We ran DFT (PBEsol) on PbSnSSe (#25) and found that its bulk modulus K is 47 GPa.

When Ta2Nb2Pt (Cm) is calculated with r2SCAN+SOC, the density of states within about 0.4 eV of the Fermi energy is 0.761 states/eV per atom and the enthalpy of mixing ΔH_mix from the I4/m end members Ta4Pt and Nb4Pt is -0.440 meV/atom.

We ran DFT (r2SCAN) on InScCu2O2Te2 (#99) (at a pressure of 15 GPa) and found that its lattice parameter a is 3.704 Å, its lattice parameter c is 8.900 Å, its volumetric mass density is 7.807 g/cm^3, its mean nearest-neighbour distance is 2.316 Å, its shortest Te nearest-neighbour distance is 2.534 Å and its maximum distance from Te to its first-shell neighbors is 2.575 Å.

We ran MACE-MPA-0 (machine-learned potential) on Cd6S3Se2Te (#156) (remark: without LO-TO splitting) and found that its highest optical phonon frequency at Γ is 262 1/cm.

When Lu2O2Te (#164) (-1% (10-10) biaxial strain) is calculated with r2SCAN+D4, the E_strain is 2.504 meV/atom and the average in-plane stress (tensile positive) is -2.297 GPa.

When In2SnSe (#122) is calculated with DFT (r2SCAN), the mean atomic volume is 33.2 Å³ per atom.

When Sc3NiAu2 (#123) is calculated with PET-OMat-S (machine-learned potential), the bulk modulus K is 104 GPa.

When TeAsBr (P3m1) is calculated with DFT (LDA), the enthalpy of formation is -0.40 eV/atom.

When Rb2KAu3Bi2 (#166) (at a pressure of 1 GPa) is calculated with vdW-DF-cx, the computed band gap is 0.89 eV.

When ordered AlAs0.25Sb0.75 (#156) (-1.5% uniaxial strain parallel to [0001]) is calculated with DFT (r2SCAN), the lowest zone-centre optic mode frequency (negative when imaginary) is 43.56 1/cm, the κl,avg (300 K) is 33.31 W m-1 K-1, the phonon thermal conductivity perpendicular to the c-axis at room temperature is 36.63 W m-1 K-1, the lattice thermal conductivity in the c direction at room temperature is 26.65 W m-1 K-1 and the lattice thermal conductivity (κxx + κyy + κzz)/3 at room temperature with one isotope per element is 34.03 W m-1 K-1.

When CaFe2HfO6 (#146) is calculated with MS-B86bl (remark: not the ground state), the mean atomic volume is 12.0 Å³ per atom.

When Rb3AuC4N4 (#161) is calculated with PET-MAD-S 1.6 (machine-learned potential), the mean atomic volume is 22.2 Å³ per atom.

We ran DFT (PBEsol) on Pt3InSb (#187) and found that its density of states within about 0.2 eV of the Fermi energy is 0.498 states/eV per atom.

We ran DFT (r2SCAN) on TiPt2Ge3 (Pm) (on the lattice of HfPt2Ge3) and found that its computed band gap is 0.00 eV.

We ran DFT (PBEsol) on YSH (#187) (+1.6% (11-20) biaxial strain) and found that its E_strain is 4.945 meV/atom and its average in-plane stress (tensile positive) is 3.421 GPa.

When Mn2RhB2 (Cmmm) is calculated with hybrid DFT (HSE06), the lowest zone-centre optic mode frequency (negative when imaginary) is 193.0 1/cm.